Relaxed structures from a DFT study of atomic F adsorbed on Si-terminated IrSi(011) (axes b < a < c) precovered with 15.3 Si per nm²

They can include metastable forms and reference structures, such as a clean host or a free molecule. Learned potentials proposed many of the starting structures, and made any amorphous part.

A slab (FIr48Si72), relaxed in rev-vdW-DF2 with the first 48 atoms held:
121
Lattice="13.176 0 0 -5.5698 11.9409 0 0 0 25" pbc="T T F"
Si 6.923 2.416 6
Si -0.296 2.818 6
Si 2.237 5.401 6
Si 8.194 5.803 6
Si -2.449 8.386 6
Si 3.507 8.788 6
Si 6.04 11.371 6
Si -1.179 11.774 6
Ir 0.398 0.6 6.788
Ir 4.62 2.107 6.788
Ir 8.888 3.585 6.788
Ir -0.066 5.092 6.788
Ir 4.201 6.571 6.788
Ir 8.423 8.078 6.788
Ir -0.485 9.556 6.788
Ir 3.737 11.063 6.788
Ir 6.696 0.194 7.05
Ir 10.963 1.672 7.05
Ir 2.009 3.179 7.05
Ir 6.277 4.657 7.05
Ir -2.677 6.164 7.05
Ir 1.59 7.643 7.05
Ir 5.812 9.15 7.05
Ir -3.096 10.628 7.05
Si 2.703 0.961 7.837
Si 8.66 1.364 7.837
Si 11.193 3.947 7.837
Si 3.973 4.349 7.837
Si 6.506 6.932 7.837
Si -0.713 7.334 7.837
Si 1.82 9.917 7.837
Si 7.777 10.319 7.837
Si 12.434 0.724 8.916
Si 5.215 1.126 8.916
Si 7.747 3.709 8.916
Si 0.528 4.111 8.916
Si 3.061 6.694 8.916
Si 9.018 7.096 8.916
Si -1.625 9.68 8.916
Si 4.331 10.082 8.916
Ir 10.131 0.415 9.704
Ir 1.222 1.894 9.704
Ir 5.444 3.401 9.704
Ir 9.712 4.879 9.704
Ir 0.758 6.386 9.704
Ir 5.025 7.864 9.704
Ir -3.929 9.371 9.704
Ir 0.339 10.849 9.704
Ir -1.366 2.994 9.915
Ir 3.321 0.023 10.025
Ir 7.524 1.504 9.996
Ir 2.821 4.487 9.959
Ir 7.103 5.969 10.037
Ir -1.83 7.484 10
Ir 2.431 8.951 9.967
Ir 6.651 10.457 9.956
Si 9.513 2.669 10.642
Si 3.48 2.324 10.713
Si 7.313 8.26 10.724
Si 0.179 8.605 10.726
Si -4.545 11.61 10.734
Si -1.161 5.244 10.756
Si 4.808 5.618 10.758
Si 2.613 11.221 10.769
Si 0.15 2.083 11.8
Si 8.525 4.979 11.812
Si 1.371 5.504 11.842
Si 3.911 8.003 11.821
Si -0.804 10.998 11.85
Si 5.165 11.325 11.786
Si 6.001 2.462 11.858
Si -3.348 8.367 11.853
Ir 11.011 1.687 12.394
Ir -2.693 6.134 12.598
Ir 5.863 9.185 12.606
Ir 6.723 0.219 12.689
Ir 8.298 2.679 12.722
Ir 1.655 7.757 12.744
Ir -3.096 10.636 12.667
Ir 4.049 1.248 12.758
Ir 2.011 3.318 12.795
Ir 3.656 5.792 12.833
Ir 7.868 7.187 12.827
Ir -1.068 8.693 12.767
Ir 7.454 11.715 12.849
Ir 6.263 4.712 12.875
Ir 3.266 10.244 12.9
Ir -0.603 4.345 13.01
Si 10.322 3.724 13.537
Si 9.161 0.559 13.561
Si 4.34 3.516 13.641
Si 8.182 9.489 13.626
Si 0.869 9.971 13.589
Si 1.787 0.959 13.658
Si -0.363 6.615 13.671
Si 5.582 6.982 13.667
Si 12.035 1.287 14.602
Si 7.869 4.135 14.721
Si 0.51 3.098 14.794
Si 9.532 5.894 14.813
Si 4.973 9.247 14.856
Si 1.919 6.756 14.973
Si 6.555 0.399 15.116
Si 2.429 4.421 15.077
Si 2.634 8.979 15.098
Si -2.834 10.288 15.057
Si 4.536 1.519 15.216
Si 6.655 10.876 15.217
Si -0.931 8.937 15.286
Si 8.39 1.887 15.411
Si 5.834 5.019 15.394
Si 7.908 7.491 15.362
Si -1.462 4.931 15.476
Si 2.566 0.523 15.828
Si 10.616 2.795 15.855
Si -0.171 6.829 16.179
Si 5.706 7.242 16.201
Si 8.412 9.59 16.207
Si 0.9 10.202 16.177
Si 4.249 3.595 16.325
F 1.894 0.813 17.28

A slab (FIr48Si72), relaxed in rev-vdW-DF2 with the first 48 atoms held:
121
Lattice="13.176 0 0 -5.5698 11.9409 0 0 0 25" pbc="T T F"
Si 6.923 2.416 6
Si -0.296 2.818 6
Si 2.237 5.401 6
Si 8.194 5.803 6
Si -2.449 8.386 6
Si 3.507 8.788 6
Si 6.04 11.371 6
Si -1.179 11.774 6
Ir 0.398 0.6 6.788
Ir 4.62 2.107 6.788
Ir 8.888 3.585 6.788
Ir -0.066 5.092 6.788
Ir 4.201 6.571 6.788
Ir 8.423 8.078 6.788
Ir -0.485 9.556 6.788
Ir 3.737 11.063 6.788
Ir 6.696 0.194 7.05
Ir 10.963 1.672 7.05
Ir 2.009 3.179 7.05
Ir 6.277 4.657 7.05
Ir -2.677 6.164 7.05
Ir 1.59 7.643 7.05
Ir 5.812 9.15 7.05
Ir -3.096 10.628 7.05
Si 2.703 0.961 7.837
Si 8.66 1.364 7.837
Si 11.193 3.947 7.837
Si 3.973 4.349 7.837
Si 6.506 6.932 7.837
Si -0.713 7.334 7.837
Si 1.82 9.917 7.837
Si 7.777 10.319 7.837
Si 12.434 0.724 8.916
Si 5.215 1.126 8.916
Si 7.747 3.709 8.916
Si 0.528 4.111 8.916
Si 3.061 6.694 8.916
Si 9.018 7.096 8.916
Si -1.625 9.68 8.916
Si 4.331 10.082 8.916
Ir 10.131 0.415 9.704
Ir 1.222 1.894 9.704
Ir 5.444 3.401 9.704
Ir 9.712 4.879 9.704
Ir 0.758 6.386 9.704
Ir 5.025 7.864 9.704
Ir -3.929 9.371 9.704
Ir 0.339 10.849 9.704
Ir -1.37 2.992 9.922
Ir 3.323 0.029 10.026
Ir 7.532 1.511 10.018
Ir 2.822 4.482 9.967
Ir 7.1 5.971 10.035
Ir -1.823 7.49 9.991
Ir 2.433 8.952 9.973
Ir 6.65 10.463 9.959
Si 3.493 2.317 10.745
Si 9.521 2.661 10.661
Si 7.302 8.27 10.717
Si 0.182 8.605 10.734
Si -4.547 11.618 10.724
Si -1.143 5.244 10.754
Si 4.806 5.62 10.757
Si 2.61 11.226 10.772
Si 0.152 2.107 11.796
Si 8.524 4.995 11.799
Si 3.923 8.011 11.829
Si -3.341 8.385 11.822
Si 5.171 11.354 11.791
Si 6.037 2.471 11.865
Si 1.362 5.505 11.851
Si -0.78 11.021 11.851
Ir 11.035 1.708 12.48
Ir -2.674 6.176 12.549
Ir 5.866 9.205 12.636
Ir -3.088 10.633 12.625
Ir 6.73 0.241 12.729
Ir 4.07 1.279 12.833
Ir 8.351 2.681 12.789
Ir 2.032 3.315 12.817
Ir 3.675 5.793 12.836
Ir 7.873 7.195 12.796
Ir 1.662 7.754 12.756
Ir -1.054 8.716 12.78
Ir 7.47 11.714 12.85
Ir 6.297 4.712 12.887
Ir 3.263 10.245 12.886
Ir -0.587 4.352 13.006
Si 10.323 3.875 13.404
Si 9.182 0.535 13.579
Si 1.766 0.993 13.607
Si 8.2 9.486 13.607
Si 0.882 9.979 13.601
Si 4.365 3.548 13.663
Si -0.381 6.618 13.683
Si 5.601 6.979 13.668
Si 12.098 1.248 14.627
Si 7.931 4.148 14.749
Si 0.513 3.127 14.823
Si 9.655 5.86 14.819
Si 5.016 9.196 14.899
Si 1.902 6.744 14.985
Si -2.753 10.215 14.994
Si 2.459 4.427 15.084
Si 2.67 8.954 15.078
Si 6.651 0.4 15.166
Si 6.709 10.825 15.224
Si 4.672 1.576 15.266
Si 7.991 7.461 15.311
Si -0.868 8.886 15.329
Si 8.478 1.888 15.437
Si 5.886 5.019 15.403
Si -1.509 4.643 15.544
Si 2.714 0.483 15.68
Si 10.736 2.458 16.158
Si -0.218 6.712 16.154
Si 5.811 7.227 16.218
Si 8.502 9.553 16.181
Si 0.958 10.179 16.186
Si 4.285 3.63 16.355
F 10.875 2.041 17.723

A slab (FIr48Si72), relaxed in rev-vdW-DF2 with the first 48 atoms held:
121
Lattice="13.176 0 0 -5.5698 11.9409 0 0 0 25" pbc="T T F"
Si 6.923 2.416 6
Si -0.296 2.818 6
Si 2.237 5.401 6
Si 8.194 5.803 6
Si -2.449 8.386 6
Si 3.507 8.788 6
Si 6.04 11.371 6
Si -1.179 11.774 6
Ir 0.398 0.6 6.788
Ir 4.62 2.107 6.788
Ir 8.888 3.585 6.788
Ir -0.066 5.092 6.788
Ir 4.201 6.571 6.788
Ir 8.423 8.078 6.788
Ir -0.485 9.556 6.788
Ir 3.737 11.063 6.788
Ir 6.696 0.194 7.05
Ir 10.963 1.672 7.05
Ir 2.009 3.179 7.05
Ir 6.277 4.657 7.05
Ir -2.677 6.164 7.05
Ir 1.59 7.643 7.05
Ir 5.812 9.15 7.05
Ir -3.096 10.628 7.05
Si 2.703 0.961 7.837
Si 8.66 1.364 7.837
Si 11.193 3.947 7.837
Si 3.973 4.349 7.837
Si 6.506 6.932 7.837
Si -0.713 7.334 7.837
Si 1.82 9.917 7.837
Si 7.777 10.319 7.837
Si 12.434 0.724 8.916
Si 5.215 1.126 8.916
Si 7.747 3.709 8.916
Si 0.528 4.111 8.916
Si 3.061 6.694 8.916
Si 9.018 7.096 8.916
Si -1.625 9.68 8.916
Si 4.331 10.082 8.916
Ir 10.131 0.415 9.704
Ir 1.222 1.894 9.704
Ir 5.444 3.401 9.704
Ir 9.712 4.879 9.704
Ir 0.758 6.386 9.704
Ir 5.025 7.864 9.704
Ir -3.929 9.371 9.704
Ir 0.339 10.849 9.704
Ir 2.826 4.489 9.949
Ir 6.648 10.463 9.943
Ir 3.323 0.019 10.014
Ir 7.532 1.504 10.011
Ir -1.363 2.997 9.954
Ir 7.101 5.962 10.025
Ir -1.834 7.503 10.011
Ir 2.423 8.942 9.969
Si 3.485 2.314 10.712
Si 9.52 2.659 10.682
Si -1.179 5.292 10.657
Si 7.31 8.259 10.704
Si 0.189 8.597 10.746
Si -4.548 11.602 10.724
Si 4.805 5.623 10.755
Si 2.618 11.212 10.786
Si 0.16 2.007 11.802
Si 8.517 4.968 11.813
Si 1.362 5.496 11.843
Si 3.867 8.001 11.823
Si -0.787 10.98 11.843
Si 5.157 11.355 11.8
Si 6.043 2.46 11.858
Si -3.35 8.345 11.852
Ir 11.007 1.677 12.501
Ir 5.85 9.182 12.55
Ir -2.696 6.112 12.619
Ir -3.101 10.63 12.586
Ir 6.724 0.224 12.731
Ir 2.068 3.273 12.727
Ir -0.592 4.189 12.701
Ir 4.079 1.228 12.754
Ir 8.325 2.705 12.777
Ir 3.647 5.79 12.82
Ir 7.859 7.203 12.802
Ir 1.625 7.728 12.818
Ir -1.081 8.681 12.766
Ir 7.461 11.716 12.847
Ir 6.252 4.718 12.853
Ir 3.263 10.238 12.938
Si 9.162 0.562 13.6
Si 4.346 3.509 13.634
Si 10.389 3.799 13.584
Si -0.462 6.459 13.607
Si 5.562 7.006 13.64
Si 8.17 9.507 13.617
Si 0.853 9.957 13.617
Si 1.813 0.95 13.697
Si 0.486 3.193 14.624
Si 12.055 1.367 14.687
Si 7.84 4.172 14.725
Si 9.444 5.959 14.819
Si 4.946 9.358 14.783
Si 2.41 4.435 15.039
Si 1.854 6.746 15.041
Si -2.843 10.4 15.005
Si 2.607 8.969 15.135
Si 6.547 0.457 15.163
Si 4.469 1.495 15.229
Si 6.67 10.959 15.239
Si 7.826 7.558 15.349
Si -0.976 9.002 15.285
Si 8.421 1.936 15.431
Si 5.79 5.042 15.372
Si 10.629 3.005 15.842
Si 2.45 0.595 15.976
Si -0.367 6.756 15.955
Si 5.616 7.292 16.142
Si 8.426 9.639 16.169
Si 0.867 10.23 16.174
Si 4.214 3.594 16.29
Si -2.188 5.305 16.547
F 10.489 5.645 18.055

A slab (FIr48Si72), relaxed in rev-vdW-DF2 with the first 48 atoms held:
121
Lattice="13.176 0 0 -5.5698 11.9409 0 0 0 25" pbc="T T F"
Si 6.923 2.416 6
Si -0.296 2.818 6
Si 2.237 5.401 6
Si 8.194 5.803 6
Si -2.449 8.386 6
Si 3.507 8.788 6
Si 6.04 11.371 6
Si -1.179 11.774 6
Ir 0.398 0.6 6.788
Ir 4.62 2.107 6.788
Ir 8.888 3.585 6.788
Ir -0.066 5.092 6.788
Ir 4.201 6.571 6.788
Ir 8.423 8.078 6.788
Ir -0.485 9.556 6.788
Ir 3.737 11.063 6.788
Ir 6.696 0.194 7.05
Ir 10.963 1.672 7.05
Ir 2.009 3.179 7.05
Ir 6.277 4.657 7.05
Ir -2.677 6.164 7.05
Ir 1.59 7.643 7.05
Ir 5.812 9.15 7.05
Ir -3.096 10.628 7.05
Si 2.703 0.961 7.837
Si 8.66 1.364 7.837
Si 11.193 3.947 7.837
Si 3.973 4.349 7.837
Si 6.506 6.932 7.837
Si -0.713 7.334 7.837
Si 1.82 9.917 7.837
Si 7.777 10.319 7.837
Si 12.434 0.724 8.916
Si 5.215 1.126 8.916
Si 7.747 3.709 8.916
Si 0.528 4.111 8.916
Si 3.061 6.694 8.916
Si 9.018 7.096 8.916
Si -1.625 9.68 8.916
Si 4.331 10.082 8.916
Ir 10.131 0.415 9.704
Ir 1.222 1.894 9.704
Ir 5.444 3.401 9.704
Ir 9.712 4.879 9.704
Ir 0.758 6.386 9.704
Ir 5.025 7.864 9.704
Ir -3.929 9.371 9.704
Ir 0.339 10.849 9.704
Ir 3.334 0.028 10.007
Ir 7.531 1.506 10.007
Ir -1.367 2.991 9.977
Ir 2.821 4.485 9.953
Ir 7.092 5.967 10.018
Ir -1.834 7.486 9.998
Ir 2.429 8.948 9.958
Ir 6.657 10.482 9.974
Si 3.469 2.326 10.719
Si 9.53 2.639 10.673
Si -1.157 5.26 10.737
Si 7.307 8.265 10.703
Si 0.181 8.602 10.72
Si -4.52 11.623 10.675
Si 4.798 5.616 10.772
Si 2.623 11.215 10.77
Si 0.152 2.086 11.827
Si 6.017 2.47 11.848
Si 8.496 4.992 11.786
Si 3.896 8.001 11.824
Si -0.794 10.971 11.833
Si 5.164 11.41 11.823
Si 1.368 5.476 11.85
Si -3.372 8.357 11.854
Ir -2.691 6.146 12.585
Ir 5.857 9.205 12.563
Ir -3.102 10.632 12.56
Ir 6.697 0.205 12.695
Ir 4.079 1.237 12.74
Ir 11.015 1.727 12.688
Ir 8.276 2.672 12.734
Ir 1.643 7.751 12.709
Ir -1.084 8.68 12.746
Ir 7.454 11.715 12.729
Ir 2.04 3.288 12.814
Ir 7.859 7.182 12.788
Ir 6.255 4.723 12.871
Ir 3.651 5.8 12.861
Ir 3.264 10.246 12.915
Ir -0.595 4.306 12.959
Si 10.255 3.884 13.395
Si 9.1 0.545 13.576
Si 8.116 9.536 13.604
Si 0.872 9.942 13.593
Si 1.832 0.905 13.657
Si 4.354 3.506 13.656
Si -0.366 6.592 13.651
Si 5.583 7.014 13.654
Si 12.41 0.997 14.729
Si 7.892 4.154 14.728
Si 0.51 3.101 14.809
Si 5.043 9.389 14.802
Si 9.62 5.876 14.865
Si 1.953 6.774 14.944
Si -2.798 10.391 14.976
Si 6.506 0.384 15.122
Si 2.449 4.42 15.081
Si 2.694 8.988 15.115
Si 4.462 1.475 15.229
Si 7.934 7.469 15.306
Si -0.943 8.949 15.269
Si 8.312 1.894 15.423
Si 10.678 2.503 15.36
Si 5.848 5.037 15.385
Si -1.37 4.804 15.456
Si 2.445 0.566 15.963
Si 6.502 10.902 15.998
Si -0.162 6.805 16.122
Si 8.474 9.566 16.064
Si 5.721 7.276 16.153
Si 0.909 10.178 16.16
Si 4.279 3.576 16.3
F 5.895 11.242 17.471

A slab (Ir48Si72), relaxed in rev-vdW-DF2 with the first 48 atoms held:
120
Lattice="13.176 0 0 -5.5698 11.9409 0 0 0 25" pbc="T T F"
Si 6.923 2.416 6
Si -0.296 2.818 6
Si 2.237 5.401 6
Si 8.194 5.803 6
Si -2.449 8.386 6
Si 3.507 8.788 6
Si 6.04 11.371 6
Si -1.179 11.774 6
Ir 0.398 0.6 6.788
Ir 4.62 2.107 6.788
Ir 8.888 3.585 6.788
Ir -0.066 5.092 6.788
Ir 4.201 6.571 6.788
Ir 8.423 8.078 6.788
Ir -0.485 9.556 6.788
Ir 3.737 11.063 6.788
Ir 6.696 0.194 7.05
Ir 10.963 1.672 7.05
Ir 2.009 3.179 7.05
Ir 6.277 4.657 7.05
Ir -2.677 6.164 7.05
Ir 1.59 7.643 7.05
Ir 5.812 9.15 7.05
Ir -3.096 10.628 7.05
Si 2.703 0.961 7.837
Si 8.66 1.364 7.837
Si 11.193 3.947 7.837
Si 3.973 4.349 7.837
Si 6.506 6.932 7.837
Si -0.713 7.334 7.837
Si 1.82 9.917 7.837
Si 7.777 10.319 7.837
Si 12.434 0.724 8.916
Si 5.215 1.126 8.916
Si 7.747 3.709 8.916
Si 0.528 4.111 8.916
Si 3.061 6.694 8.916
Si 9.018 7.096 8.916
Si -1.625 9.68 8.916
Si 4.331 10.082 8.916
Ir 10.131 0.415 9.704
Ir 1.222 1.894 9.704
Ir 5.444 3.401 9.704
Ir 9.712 4.879 9.704
Ir 0.758 6.386 9.704
Ir 5.025 7.864 9.704
Ir -3.929 9.371 9.704
Ir 0.339 10.849 9.704
Ir 2.827 4.484 9.948
Ir 6.651 10.468 9.947
Ir 3.324 0.022 10.027
Ir 7.532 1.506 10.021
Ir -1.364 2.999 9.95
Ir 7.101 5.96 10.021
Ir -1.83 7.513 10.011
Ir 2.421 8.941 9.969
Si -1.183 5.301 10.648
Si 3.505 2.307 10.74
Si 9.519 2.659 10.682
Si 7.311 8.263 10.694
Si -4.537 11.594 10.73
Si 4.807 5.621 10.755
Si 0.185 8.604 10.765
Si 2.61 11.215 10.795
Si 0.15 2.023 11.781
Si 8.518 4.973 11.815
Si 1.371 5.512 11.838
Si 3.869 8.009 11.826
Si 5.152 11.359 11.797
Si 6.036 2.453 11.869
Si -3.342 8.378 11.853
Si -0.78 11.007 11.867
Ir 11.012 1.679 12.491
Ir -2.694 6.12 12.601
Ir 5.852 9.19 12.554
Ir 2.067 3.291 12.724
Ir -0.593 4.198 12.683
Ir -3.091 10.629 12.654
Ir 6.741 0.231 12.764
Ir 4.077 1.261 12.84
Ir 8.332 2.703 12.788
Ir 3.656 5.799 12.819
Ir 7.863 7.202 12.767
Ir 1.633 7.733 12.844
Ir -1.064 8.694 12.8
Ir 7.458 11.716 12.846
Ir 6.268 4.726 12.854
Ir 3.269 10.238 12.941
Si 10.382 3.823 13.535
Si 9.182 0.56 13.606
Si 1.738 1.022 13.628
Si 4.355 3.549 13.638
Si -0.454 6.454 13.576
Si 5.578 7.006 13.637
Si 8.161 9.498 13.604
Si 0.863 9.968 13.641
Si 0.462 3.25 14.638
Si 12.051 1.377 14.684
Si 7.885 4.19 14.736
Si 4.968 9.341 14.793
Si 9.6 5.91 14.914
Si 2.424 4.456 15.021
Si -2.804 10.232 15.03
Si 1.799 6.743 15.092
Si 2.63 8.942 15.135
Si 6.681 0.463 15.202
Si 6.684 10.953 15.233
Si 4.669 1.591 15.261
Si 7.892 7.504 15.289
Si -0.898 8.94 15.345
Si 5.83 5.055 15.382
Si 8.54 1.961 15.451
Si 2.704 0.507 15.683
Si 10.745 3.167 15.803
Si -0.461 6.644 15.926
Si 5.691 7.297 16.14
Si 8.42 9.588 16.172
Si 0.923 10.226 16.199
Si 4.225 3.651 16.316
Si -2.28 5.371 16.927
